HISS run on defect complex of an O vacancy and 2 N substituted for 2 adjoining O in the vicinity of the a-SiO2–a-InGaZnO4 interface (structural model 2), in the amorphous InGaZnO4, 3.2 Å away from interface 1 (remark: one site in one model; the glass itself may hold the carrier; involves a charge at which two N have bonded as N2 or its anion; the defect moves or rebonds away from this site; a nearby site is lower; a lower state of another sort isn't counted; includes a wider rearrangement of the stack; an unsure charge correction; the same calculation in HSE06 missed its lab check) finished: (+6/0) charge transition level above the VBM of amorphous InGaZnO4 = 3.15 eV